First-principles data

r2SCAN+rVV10 run on OH-covered amorphous HfO2 (6.7 nm⁻²) at a HF coverage of 5.0 nm⁻², surface unit cell of 1.20 nm² (remark: a rebuilt layer, which a real surface needn't reach; one patch of a glass that a learned potential made) finished: mean Bader charge before the modification (surface Hf bonded to 1 F of the added atoms) = 2.70 e, mean Bader charge after the modification (surface Hf bonded to 1 F of the added atoms) = 2.75 e, mean length of the intact back bonds to O before the modification (surface Hf bonded to 1 F of the added atoms) = 2.112 Å, mean length of the intact back bonds to O after the modification (surface Hf bonded to 1 F of the added atoms) = 2.124 Å